When tetragonal ordered Zn0.2Cd0.8Se (I-4) is calculated with DFT-PBEsol, the harmonic average of the effective mass of holes over crystal directions is 0.150 mₑ, the Voigt–Reuss–Hill shear modulus is 17.53 GPa, the polycrystalline Young's modulus (Hill) is 47.47 GPa, the second-order elastic constant C11 is 73.17 GPa and the second-order elastic constant C12 is 42.06 GPa.

We ran hybrid DFT (HSE06) on cubic VAlSr2O6 (Fm-3m) (remark: doubtful) and found that its harmonic average of the effective mass of holes over crystal directions is 1.054 mₑ.

When orthorhombic Ga3Ir3Ti2HfMg3 (Imm2) is calculated with WC (remark: doubtful), the harmonic average of the effective mass of holes over crystal directions is 0.653 mₑ.

We ran mBJ on Li4BaP2 (R-3m) and found that its harmonic average of the effective mass of holes over crystal directions is 0.614 mₑ.

We ran HSE06+D3(BJ) on monoclinic ordered HgTe0.25Se0.75 (Pm) (remark: doubtful) and found that its harmonic average of the effective mass of holes over crystal directions is 0.197 mₑ.

We ran DFT (r2SCAN) on tetragonal K2NaOCl (P4/mbm) (remark: doubtful) and found that its harmonic average of the effective mass of holes over crystal directions is 1.531 mₑ, its Voigt–Reuss–Hill shear modulus is 16.75 GPa, its polycrystalline Young's modulus (Hill) is 41.56 GPa, its Poisson's ratio (Hill) is 0.240, its polycrystalline longitudinal sound velocity is 4.819 km/s and its polycrystalline shear wave velocity is 2.818 km/s.

When tetragonal GaCd2AgSe4 (I-42m) is calculated with DFT (r2SCAN), the harmonic average of the effective mass of holes over crystal directions is 0.273 mₑ, the Voigt–Reuss–Hill shear modulus is 16.74 GPa, the polycrystalline Young's modulus (Hill) is 45.58 GPa, the second-order elastic constant C11 is 69.72 GPa and the second-order elastic constant C12 is 48.28 GPa.

We ran DFT (r2SCAN) on HgZn3Se4 (P3m1) and found that its harmonic average of the effective mass of holes over crystal directions is 0.279 mₑ.

We ran DFT-PBEsol on triclinic BiSb5O8S (P1) and found that its harmonic average of the effective mass of holes over crystal directions is 1.049 mₑ, its Voigt–Reuss–Hill shear modulus is 22.23 GPa, its polycrystalline Young's modulus (Hill) is 52.49 GPa, its highest Γ-point phonon frequency of the simulation cell is 671.0 cm-1, its Poisson's ratio (Hill) is 0.181 and its polycrystalline longitudinal sound velocity is 3.020 km/s.

We ran optB86b-vdW on SrThF6 (Fm-3m) (remark: doubtful) and found that its harmonic average of the effective mass of holes over crystal directions is 1.874 mₑ.

When tetragonal ordered Ge0.9Si0.1 (I-4) is calculated with HSE03, the harmonic average of the effective mass of holes over crystal directions is 0.084 mₑ.

When triclinic Ga2ZnSeSTe2 (P1) is calculated with DFT-PBEsol, the harmonic average of the effective mass of holes over crystal directions is 0.255 mₑ, the Voigt–Reuss–Hill shear modulus is 23.51 GPa, the polycrystalline Young's modulus (Hill) is 58.69 GPa, the highest Γ-point phonon frequency of the simulation cell is 314.9 cm-1, the ΔE_mix vs. P1 ZnGa2S2Te2 and P1 ZnGa2Se2Te2 is 0.948 meV/atom and the Poisson's ratio (Hill) is 0.248.